Q: What does PET-OMat-S (machine-learned potential) give for copper cadmium tin selenide in Pmm2 (+1.5% shear strain between [001] and [010])?
A: The elastic strain energy is 0.487 meV per atom and the shearing stress is 0.406 GPa.

Q: What does PET-OMat-S (machine-learned potential) give for Cu2Sb-type MnAlGe in P4/nmm (+1% uniaxial strain along [100], other dimensions held)?
A: The elastic strain energy is 0.804 meV per atom and the uniaxial stress σ (positive in tension) is 1.714 GPa.

Task: estimate the HSE06 hybrid DFT result for Ti2Sn in P63/mmc (+1.5% uniaxial strain along [11-20]).
Answer: elastic strain energy 2.407 meV per atom and uniaxial stress σ (positive in tension) 2.900 GPa

Task: estimate the MACE-MPA-0 (machine-learned potential) result for Nb2NiAl3 in P63/mmc (+1.2% biaxial strain in the (10-10) plane).
Answer: elastic strain energy 4.278 meV per atom and ⟨σ_∥⟩ (tension positive) 3.680 GPa